Within r²SCAN, a (210)-oriented cubic double perovskite OsLuBa2O6 surface is found to have a γ_surf of 1.5 J/m².

a (171)-oriented CuZr2Ge4 surface in Cmcm was studied in r²SCAN+rVV10, where its γ_surf equals 1.7 J/m².

Within r²SCAN, a (010)-oriented NiZnSi2O6 surface in C2/c is found to have a γ_surf of 0.9 J/m².

Within r²SCAN, a (120)-oriented Si2BP surface in Pna21 is found to have a γ_surf of 1.4 J/m².

Within r²SCAN, the (321) surface of Sc4PdZn3 in Im-3m is found to have a γ_surf of 1.5 J/m².

a (11-2)-oriented Ba2CN2Cl2 surface in C2/m was studied in r²SCAN, where its γ_surf equals 0.3 J/m².

a (001)-oriented ZnCu2SiTeSe3 surface in Cm was studied in r²SCAN+rVV10 (remark: may be polar), where its γ_surf equals 1.0 J/m².

a (111)-oriented L12 Al3Ti surface in Pm-3m was studied in r²SCAN, where its γ_surf equals 1.1 J/m².

a (201)-oriented RhCaAs2 surface in Pnma was studied in r²SCAN+rVV10, where its γ_surf equals 1.1 J/m².

a (10-10)-oriented PbK6Se4 surface in P63mc was studied in r²SCAN+rVV10, where its γ_surf equals 0.3 J/m².

a (11-20)-oriented Sc2O3 surface in R-3c was studied in r²SCAN, where its γ_surf equals 1.7 J/m².

Within r²SCAN+rVV10, a (001)-oriented TlNa surface in Cmcm is found to have a γ_surf of 0.4 J/m².

Within r²SCAN+U, a (121)-oriented Ga2BeO4 surface in Pnma is found to have a γ_surf of 1.5 J/m².

Within r²SCAN, a (111)-oriented ReV3 surface in Fm-3m is found to have a γ_surf of 3.3 J/m².

a (121)-oriented CuZr6O surface in P-1 was studied in r²SCAN, where its γ_surf equals 1.6 J/m².

Within r²SCAN, a (001)-oriented MnW3B4 surface in Pmm2 is found to have a γ_surf of 2.6 J/m².

a (211)-oriented In2SeS2 surface in I41md was studied in r²SCAN+rVV10 (remark: perhaps lowered by a distortion), where its γ_surf equals 0.6 J/m².

a (114)-oriented Fe2MnB4 surface in Immm was studied in r²SCAN, where its γ_surf equals 2.2 J/m².

Within r²SCAN+rVV10, a (103)-oriented CdAg2SiTe4 surface in I-42m is found to have a γ_surf of 0.4 J/m².

Within r²SCAN, the (321) surface of Ta5Re3 in Im-3m is found to have a γ_surf of 3.5 J/m².

Within r²SCAN, a (111)-oriented CrAg2F8 surface in P-1 is found to have a γ_surf of 0.1 J/m².

Within r²SCAN+rVV10, the (211) surface of Th2Hg in I4/mcm is found to have a γ_surf of 1.3 J/m².

Within r²SCAN, a (30-2)-oriented V3Nb2Si4 surface in P21/c is found to have a γ_surf of 2.2 J/m².

a (023)-oriented ZnHf4N2 surface in Cmcm was studied in r²SCAN, where its γ_surf equals 2.1 J/m².